Simulation summary

compound & system & theory & remark & density of states at the Fermi level in cation plane 7 [per eV per cation] & density of states at the Fermi level in cation plane 8 [per eV per cation] \\
\hline
(0001)-oriented wurtzite Al$_{0.67}$Sc$_{0.33}$N between shorted (110)-oriented molybdenum electrodes & 8 cation planes thick, ordered alloy with zigzag chains of the rarer cation, bcc Mo strained to fit the film, abrupt single-domain model, with Hf in place of all the outermost cations at its top interface, polarized away from the top interface, planes counted from the interface that the polarization points away from & r2SCAN+rVV10 & not checked against measurements & 0.011 & 0.051 \\